Computed values

Ta9AsTe17 (Cm)
functional: HISS
mean density of states in a window of roughly ±0.4 eV centred on E_F: 0.286 states/eV per atom

GaCoRuV (#216)
functional: MACE-MPA-0 (machine-learned potential)
remark: without LO-TO splitting
top zone-centre optical mode: 235 cm^-1

Sr3BiO6 (R-3)
functional: r2SCAN+rVV10+SOC
mean density of states in a window of roughly ±0.4 eV centred on E_F: 0.968 states/eV per atom

β-Ga2Se3 (Cc), Bi substituting for Se (site 2 of 3), 1 in 30
functional: HSE
theoretical largest energy gap near the Fermi level: 1.284 eV
theoretical ε(lowest unoccupied) − ε(highest occupied): 0.000 eV
experiment: undoped Ga2Se3 (β, Cc): band gap = 1.98 eV (300 K, electrical)

HfPtAl (P-62m), (10-10) surface, 12.3 Å film
functional: HSE
WF: 4.05 eV

TaNiAl2, (110) film, about 8 Å thick (on the ordered crystal's own axes), with Ga for the outermost Al
functional: HSE
WF: 4.40 eV

Ni9TiSb2 (#123), neutral nickel vacancy (site 2 of 4), supercell size: 48 atoms
functional: r²SCAN
mean density of states in a window of roughly ±0.4 eV centred on E_F: 0.627 states/eV per atom

TiCdInCl6 (#149), neutral chlorine vacancy, supercell size: 27 atoms
functional: HSE
remark: doubtful
theoretical largest energy gap near the Fermi level: 1.659 eV

In8N5P3 (Pm), Pb substituting for In (site 5 of 8), 1 in 16
functional: r²SCAN
mean density of states in a window of roughly ±0.4 eV centred on E_F: 0.110 states/eV per atom

SmRbC2O6(001) slab (#15), film thickness 6.7 Å
functional: PET-OMat-S (machine-learned potential)
surface energy σ: 0.28 J m-2

Ba4Te3Se (Im-3m)
functional: WC
remark: doubtful: it includes the strain energy of another functional's geometry
formation energy: -1.70 eV per atom

TaHfN2 (#164)
functional: DFT-LDA
remark: doubtful: it includes the strain energy of another functional's geometry
formation energy: -1.50 eV per atom

zircon (ZrSiO4), arsenic dopant on a silicon site, sublattice concentration 1/6
functional: r²SCAN
unit cell dimension a: 6.651 Å
lattice constant c: 6.084 Å
average distance from the dopant site to its 4 nearest neighbors: 1.795 Å
volumetric strain based on volume per atom: 2.311 %

Nb8B3C (#12)
functional: MACE-MPA-0 (machine-learned potential)
mean atomic volume: 14.4 Å³ per atom

Au4Pd3 (#71), neutral palladium vacancy (next to 9 Au and 3 Pd), supercell of 35 atoms, under gold-rich conditions
functional: GGA-PBEsol
E_f: 0.85 eV

Pb3SSe2 (#11)
functional: HSE
shortest interatomic distance: 3.001 Å

ordered InSe0.5S0.5, freestanding sheet
functional: GGA-PBEsol
remark: doubtful: the cell and its end members may not have kept one structure
enthalpy of mixing from the two-dimensional end members InSe and InS of the same structure type: 1.881 meV/atom

WNb, (111)-cut slab, about 7 Å thick, with vanadium in place of the outermost niobium
functional: GGA-PBEsol
mean density of states in a window of roughly ±0.2 eV centred on E_F: 1.347 states/eV per atom
near-E_F spin polarization: -14.11 %
maximum spin magnetic moment on a single atom: 0.697 Bohr magnetons

PtNi3La2Si3Ge (#115)
functional: r2SCAN+rVV10
mean atomic volume: 16.6 Å³ per atom

La3S4 (I-43d), Br substituting for S, 1 in 16
functional: GGA-PBEsol
remark: doubtful: the average over energy may be far from the value at the Fermi level itself, and can even change the other way
mean density of states in a window of roughly ±0.4 eV centred on E_F: 0.659 states/eV per atom

tantalum diarsenide (TaAs2) (#139), (110) surface plane, film thickness 9.6 Å
functional: MS1
mean density of states in a window of roughly ±0.2 eV centred on E_F: 0.330 states/eV per atom

Al3B2As5 (#119), neutral boron vacancy, supercell size: 50 atoms, reference: pure elements
functional: r²SCAN
E_f: 1.58 eV

ScPtAgZn (F-43m), (110) surface, 6.8 Å film
functional: r²SCAN
average nearest-neighbor distance ⟨d_NN⟩: 2.660 Å
film thickness (nucleus to nucleus): 5.386 Å
shortest interatomic distance: 2.600 Å

In2La6O (#225), neutral lanthanum on the indium site, supercell size: 36 atoms
functional: DFT-LDA
mean density of states in a window of roughly ±0.4 eV centred on E_F: 1.276 states/eV per atom

MgCd2O3 (Cmc21), Zn substituting for Cd, 1 in 12
functional: r²SCAN
theoretical largest energy gap near the Fermi level: 1.313 eV
theoretical ε(lowest unoccupied) − ε(highest occupied): 1.313 eV

Rb5AuO2Te (P4/mmm)
functional: RS-DDH
median ħω of optical transitions: 8.246 eV

Cs2SeTe2 (#36)
functional: r²SCAN
formation energy: -0.90 eV per atom

Sc4Ag2ZnGa (R-3m), (11-20) surface, 7.1 Å film
functional: GGA-PBEsol
WF: 3.91 eV

ordered Cd0.875Zn0.125S0.75Se0.25 (#156), neutral sulfur vacancy (site 6 of 6), supercell size: 48 atoms, reference: pure elements
functional: GGA-PBEsol
E_f: 2.74 eV

GaLa5Se4(100) slab (#87), film thickness 19.2 Å
functional: r²SCAN
mean density of states in a window of roughly ±0.2 eV centred on E_F: 0.449 states/eV per atom

InAgSeTe(11-20) slab (#160), film thickness 8.9 Å
functional: MACE-MPA-0 (machine-learned potential)
surface energy σ: 0.12 J m-2

ordered Ge0.75Si0.25C (#6)
functional: SG4
mean density of states in a window of roughly ±0.4 eV centred on E_F: 0.234 states/eV per atom